the aqueous cleavage of the Si-N bond of SiF3-N(SiH3)2 (a cluster model of silicon nitride) by NH2O⁻ (3 further explicit waters, etchant at 1 mol/L, associative path) was studied in ωB97M-V/C-PCM//B3LYP-D4 (remark: this method missed its lab check; in ωB97M-V/SMD it lies below a neighboring minimum, so is no barrier from that side), where its Gibbs free energy of TS6 (Si-N bond cleavage) relative to the separated reactants at 25 °C equals -74.4 kJ mol⁻¹.
the Σ49 (853)[-111] symmetric tilt grain boundary in fcc Rh was studied in DFT (r2SCAN) (remark: not checked against measurements), where its separation energy equals 3.92 J m⁻².